{"compound": "GaP (gallium phosphide)", "space_group": "F-43m", "system": "three-layer (111) twin lamella, for the pair of bounding faces", "method": "HSE06 on r2SCAN geometries", "step in an electron's potential energy across the fault (going towards the cation face) [eV]": -0.001}
{"compound": "gas-phase dissociative electron attachment e⁻ + SiEt2Cl → SiEt2 + Cl⁻", "method": "PBE0-D3(BJ)//ωB97X-D3(BJ)", "remark": "not checked against measurements", "thermochemical threshold energy at 0 K [eV]": 0.47}
{"compound": "reaction Al(EtCp)Cl2* → Al(EtCp)Cl* + Cl* on Al/Co-terminated CoAl(110)", "method": "RPBE//rev-vdW-DF2", "remark": "this method puts whole depositions too far uphill", "reaction energy (each species adsorbed separately) [eV]": -0.16}
{"compound": "alpha-Si3N4", "system": "potassium substituting for silicon, Wyckoff 6c, CN = 4 (N), d_avg = 1.74 Å", "method": "r2SCAN", "remark": "the spin is unsure", "unpaired electrons (charge 0)": 1, "unpaired electrons (charge -1)": 0.0, "unpaired electrons (charge -2)": 1, "unpaired electrons (charge -3)": 0.0, "local moment on the K atom (charge 0, in its PAW sphere) [μB]": 0.00, "local moment on the K atom (charge -2, in its PAW sphere) [μB]": 0.00}
{"compound": "Hf0.25Zr0.75O2 with the monoclinic P21/c structure and 6.25% cationic substitution by Ce", "system": "unstressed, disorder represented by a single Zr23Hf7Ce2O64 quasirandom cell", "method": "r2SCAN+rVV10", "monoclinic angle [degrees]": 99.0, "volume per cation site [Å³]": 35.35}
{"compound": "L12 NbIr3", "system": "r²SCAN geometry", "method": "PBEsol + Boltzmann transport with a constant mean free path", "remark": "not checked against measurements", "transverse orbital magnetoresistance Δρ/ρ (averaged over three axes, with field times mean free path at 100 T nm) [%]": 0.51, "transverse orbital magnetoresistance Δρ/ρ (averaged over three axes, with field times mean free path at 1000 T nm) [%]": 24, "longitudinal orbital magnetoresistance Δρ/ρ (averaged over three axes, with field times mean free path at 100 T nm) [%]": 0.072, "longitudinal orbital magnetoresistance Δρ/ρ (averaged over three axes, with field times mean free path at 1000 T nm) [%]": 1.4}
{"compound": "tetragonal (P42/nmc) HfO2 with Al on 12.5% of the cation sites and compensating vacancies on 3.12% of the O sites", "system": "clamped to the polar phase's (001) plane at 0% biaxial strain, in its own lowest orientation, one quasi-random Hf28Al4O62 cell", "method": "r2SCAN+rVV10", "remark": "the tetragonal cell is distorted, and is tetragonal only on average", "volume per cation site [Å³]": 32.74, "mean in-plane stress (positive if tensile) [GPa]": -1.5}
{"compound": "half-monolayer (2×1) phase of O in triply coordinated sites on Mo(110)", "system": "N atom (in C6H18HfN3; bonded to 2 C and Hf; one of 2 alike) of reacted Hf(NMe2)4 (split into C6H18HfN3 (on Mo and O) and C2H6N (on Mo)), coverage 0.89 × 10¹⁴ cm⁻²", "method": "r2SCAN ΔSCF on r2SCAN+rVV10 geometries", "remark": "not checked against measurements; other products may be lower", "initial-state part of the N 1s shift (relative to N bonded to 2 C and Hf in gaseous Hf(NMe2)4, after adding the adsorbate-free surface's work function) [eV]": 1.49}
{"compound": "an isolated pair of neutral Br and Zr atoms", "system": "lowest electronic state found, the interaction energy over the bare nuclei's repulsion", "method": "scalar-relativistic r2SCAN", "remark": "not checked against measurements; r2SCAN's free Zr atom has a configuration that isn't the lowest in CCSD(T)", "screening function (1.6 Å apart)": 0.00105, "screening function (1.8 Å apart)": 0.000270, "screening function (2 Å apart)": -0.000166, "screening function (2.2 Å apart)": -0.000392}
{"compound": "bare wurtzite ZnO(10-10)", "system": "reaction Zn* + 2 HCl(g) + en(g) → Zn vacancy holding 2 H + ZnCl2(en)(g) (en = ethylenediamine) at a top Zn atom (originally bonded to 3 O), 1.34 nm² cell", "method": "RPBE//r2SCAN+rVV10", "remark": "not checked against measurements", "overall reaction energy per atom removed [eV]": -2.70}
{"compound": "gas-phase reaction GeBr4 + H2O → GeBr3(OH) + HBr", "method": "PBE0-D3(BJ)", "remark": "not checked against measurements", "reaction enthalpy at 298 K [kJ/mol]": 42.4, "reaction entropy at 298 K and 1 bar [J/(mol K)]": 24}
{"compound": "Zn at the coincidence interface of Ru(0001) with Al-terminated α-Al2O3(0001)", "system": "one solute atom per 0.76 nm², matched at 3:1 surface cells, rotated by 30°, Al2O3 strained by -1.6% and -1.6%", "method": "r2SCAN", "remark": "not checked against measurements; an idealized interface, with no sites tried inside the Al2O3; the cell's two interfaces act on each other across the thin layer", "segregation energy from a substitutional site in bulk Ru (negative if bound) (most stable site) [eV]": -0.84}